First-principles data

ScBr [R-3m, no. 166] was studied in r2SCAN+rVV10, where its Wulff shape elongation equals 1, its flatness of the equilibrium crystal shape equals 3.62, its largest {hkl} Wulff area fraction equals 66 %, its surface energy weighted by Wulff facet area fractions equals 0.26 J m-2, its 5 nm particle formation energy equals -1.254 eV per atom and its Wulff shape sphericity Ψ equals 0.67.